According to r2SCAN meta-GGA, K2U3Te4O18 (P-1) has an incompressibility of 42 GPa.